Si<sub>3</sub>As<sub>4</sub> in P-43m, no. 215 | r2SCAN+rVV10 | density: 4.26 g/cm³ | energy above competing phases: 52 meV/atom | cohesive energy: 3.87 eV/atom
ordered Mg<sub>0.25</sub>Hg<sub>0.5</sub>Cd<sub>0.25</sub>Se in I-42m, no. 121 | r2SCAN+rVV10 | density: 6.32 g/cm³ | energy above competing phases: 28 meV/atom | cohesive energy: 2.58 eV/atom